Within DFT-PBEsol, La2CuAuIn6 [Amm2] is found to have an average volume per atom of 24.0 Å3/atom.